orthorhombic Mo₂C by DFT-r2SCAN => product of resistivity and electron mean free path along the least favourable axis 14.0 ×10⁻¹⁶ Ω m²
Ta₈B₁₁ (space group Imm2, no. 44) by DFT-r2SCAN => product of resistivity and electron mean free path along the least favourable axis 18.6 ×10⁻¹⁶ Ω m²